r2SCAN meta-GGA run on D019 Fe3Sn in P63/mmc, (0001) surface finished: work function = 4.53 eV
r²SCAN+rVV10 run on orthorhombic HfCu(010) surface in Cmcm finished: work function = 3.74 eV